Calculated properties

The reaction Zr* + 4 F* + 3 C2H6(g) → Zr vacancy + ZrF(C2H5)3(g) + 3 HF(g) at a top Zr atom (originally bonded to 6 F; already out on the surface, 6.4 Å from its lattice site) on fluorinated monoclinic ZrO2(-111), with 18.0 F per nm² (in a rebuilt form of the surface, 1.33 nm² cell) was studied in HSE06-D3(BJ)//r2SCAN+rVV10 (remark: r2SCAN+rVV10 missed its lab check on which materials etch; the last uptake includes an O atom's return to its site; the surface has many rebuilt forms, and lower ones may exist; the surface is metastable, as it has a lower form), where its overall reaction energy per atom removed equals 9.74 eV.